Computed values

| Formula | Case | Method | Remark | Result |
|---|---|---|---|---|
| reactant complex (RC) of SnCl2 + HN(CH3)2 → Sn(N(CH3)2)Cl + HCl, a gas-phase protolysis | spin singlet | ωB97X-D3(BJ) | - | entropy at 298 K and 1 bar relative to the separated reactants -165.6 J/(mol K); total Hirshfeld charge on the first reactant's atoms -0.28 e |
| reactant-side complex (gas-phase protolysis, TaH3F2 + H2 → TaH4F + HF) | spin singlet | ωB97X-D3(BJ) | - | entropy at 298 K and 1 bar relative to the separated reactants -99.6 J/(mol K); total Hirshfeld charge on the first reactant's atoms -0.10 e |
| intermediate of the gas-phase addition Ta((CH3)3CN)(N(CH3)2)3 + BCl3 → Ta(BCl2NC(CH3)3)(N(CH3)2)3Cl | singlet state, old and new bonds both present | ωB97X-D3(BJ) | - | entropy at 298 K and 1 bar relative to the separated reactants -205.4 J/(mol K); total Hirshfeld charge on the first reactant's atoms 0.29 e |
| BCl3···GeH2 reactant complex on the gas-phase insertion pathway to BCl2GeH2Cl | spin singlet | ωB97X-D3(BJ) | - | entropy at 298 K and 1 bar relative to the separated reactants -143.3 J/(mol K); B-H distance (additional bond between the two reactants) 1.31 Å; B-H Mayer bond order (additional bond between the two reactants) 0.57; total Hirshfeld charge on the first reactant's atoms -0.17 e |
| an intermediate of the gas-phase protolysis Ti(N(CH3)2)3Cp + HCOOH → Ti(N(CH3)2)2(HCOO)Cp + HN(CH3)2 | singlet, whose only reacting bonds are the old Ti-N and the new H-N | ωB97X-D3(BJ) | - | entropy at 298 K and 1 bar relative to the separated reactants -187.9 J/(mol K); total Hirshfeld charge on the first reactant's atoms 0.46 e |
| reactant complex of the gas-phase reaction MoCp2 + SiH(OSiH3)3 → MoH(Si(OSiH3)3)Cp2 | triplet; second reactant: a molecular model of a hydride; surface modeled: silica | ωB97X-D3(BJ) | - | entropy at 298 K and 1 bar relative to the separated reactants -156.2 J/(mol K); total Hirshfeld charge on the first reactant's atoms 0.02 e; net spin population on the first reactant's atoms 1.97 |
| complex of Ti(CH3)3Br with Al(CH3)2Br formed when Ti(CH3)2Br2 and Al(CH3)3 exchange ligands in the gas phase | spin singlet | ωB97X-D3(BJ) | - | entropy at 298 K and 1 bar relative to the separated reactants -166.4 J/(mol K); Br-Al distance (additional bond between the two reactants) 2.44 Å; Br-Al Mayer bond order (additional bond between the two reactants) 0.58; total Hirshfeld charge on the first reactant's atoms 0.06 e |
| reactant-side complex (gas-phase protolysis, W(NH2)Cl5 + NH3 → W(NH2)2Cl4 + HCl) | spin singlet | ωB97X-D3(BJ) | - | entropy at 298 K and 1 bar relative to the separated reactants -157.2 J/(mol K); total Hirshfeld charge on the first reactant's atoms -0.25 e |
| complex of NbH4F with SiH3F formed when NbH3F2 and SiH4 exchange ligands in the gas phase | spin singlet | ωB97X-D3(BJ) | - | entropy at 298 K and 1 bar relative to the separated reactants -144.3 J/(mol K); Nb-Si distance (additional bond between the two reactants) 2.55 Å; Nb-Si Mayer bond order (additional bond between the two reactants) 0.63; Nb-H distance (shorter additional bond between the two reactants) 1.94 Å; Nb-H Mayer bond order (shorter additional bond between the two reactants) 0.34; Nb-H distance (longer additional bond between the two reactants) 2.13 Å |
| intermediate of the gas-phase ligand exchange Ni(acac)2 + Al(CH3)3 → Ni(acac)(CH3) + Al(acac)(CH3)2 | triplet, with both the old and the new bonds; acac: acetylacetonate | ωB97X-D3(BJ) | a ground state's spin is unsure | entropy at 298 K and 1 bar relative to the separated reactants -193.2 J/(mol K) |
| reactant complex of the gas-phase ligand exchange Ti(CH3)Cl3 + Al(N(CH3)2)3 → Ti(N(CH3)2)Cl3 + Al(N(CH3)2)2(CH3) | spin singlet | ωB97X-D3(BJ) | - | entropy at 298 K and 1 bar relative to the separated reactants -194.3 J/(mol K); Cl-Al distance (additional bond between the two reactants) 2.23 Å; Cl-Al Mayer bond order (additional bond between the two reactants) 0.70; total Hirshfeld charge on the first reactant's atoms -0.07 e |
| reactant complex of the gas-phase abstraction Ru(cymene)(chd) + CH3 → Ru(cyclo[CH2CHCHCHCHCH])(cymene) + CH4 | doublet; chd: 1,3-cyclohexadiene, cymene: p-cymene | ωB97X-D3(BJ) | - | entropy at 298 K and 1 bar relative to the separated reactants -104.5 J/(mol K); total Hirshfeld charge on the first reactant's atoms -0.01 e; net spin population on the first reactant's atoms 0.03 |